Computed values

With r2SCAN, we obtain for Y3C2Cl(0001) surface (P-3m1) an E_surf of 0.57 J m⁻². Calculations on MoTi2Hf(110) surface (F-43m) with PBEsol yield an E_surf of 1.98 J m⁻².